First-principles data

At the r2SCANh level, layered LiCoO₂ shows a calculated widest gap near the Fermi level of 3.345 eV and a calculated gap between filled and empty levels of 3.345 eV.
At the DFT (PBEsol) level, In2CTe [R3m] shows a lowest optical phonon at the zone centre (negative if imaginary) of 54.98 cm⁻¹.
At the DFT (PBEsol) level, HfSc3N4 [Pm-3m] shows a bulk modulus of 236 GPa.
According to DFT (PBEsol), Sb_{Be}⁰ in NaBeSb [P6₃/mmc] (under -1.6% of biaxial strain in the (0001) plane, 24-atom cell, from the pure elements) has a formation energy of 1.6 eV.
At the DFT (PBEsol) level, a (111) surface slab of Ni₃Fe (about 8 Å thick, with Pt for the outermost Ni) (remark: doubtful) shows a density of states within about 0.2 eV of the Fermi level of 0.910 states/eV per atom, a spin polarisation near the Fermi level of -31.06 % and a largest spin moment on one atom of 3.033 μB.
At the MACE-MPA-0 (machine-learned potential) level, a neutral S vacancy (next to 3 Hf) in HfSnS2Se2 [P3m1] (24-atom cell, from the pure elements) (remark: doubtful: it includes the strain energy of another functional's geometry) shows a formation energy of 3.4 eV.
At the PET-MAD-S 1.6 (machine-learned potential) level, HfZr₂Ti₃N₆ [Cm] shows a bulk modulus of 228 GPa.
At the GLLB-SC level, V_{S}⁰ (site 3 of 3) in a sheet of ordered Sn₀.₇₅Si₀.₂₅S₂ (24-atom cell) shows a calculated widest gap near the Fermi level of 1.191 eV and a calculated gap between filled and empty levels of 1.191 eV.
According to SevenNet-0 (machine-learned potential), Ba4ZrSnTi2O12 [Pmm2] has a volume of 14 Å³/atom.
According to DFT (PBE), CuGaSSe [I2₁2₁2₁] has a lattice constant a of 5.515 Å, a lattice constant b of 5.552 Å and a lattice constant c of 11.01 Å.
At the DFT (PBEsol) level, C_{Si} in ordered PdSi₀.₅Ge₀.₅ [Pmc2₁] (1 in 8) shows a substitution energy of 4.3 eV.
At the DFT (PBE) level, the (110) face of InSb-I (6.9 Å film) shows an ionization potential of 4.5 eV. As measured, it has an ionisation energy of 4.77 eV (single crystal, (110) face, photoelectric threshold).